Simulation summary

[DFT-r2SCAN] RhIrPd in #59, 193Ir Mössbauer parameters: iridium quadrupole splitting Δ = -0.25 mm/s, Vzz at the Ir nucleus = -1.63 ×10²¹ V/m², EFG asymmetry parameter η at the Ir site = 0.00
[DFT-r2SCAN] Sc3AgAu in Cmcm, 197Au Mössbauer spectrum: gold quadrupole splitting Δ = -0.57 mm/s, Vzz at the Au nucleus = -5.40 ×10²¹ V/m², EFG asymmetry parameter η at the Au site = 0.16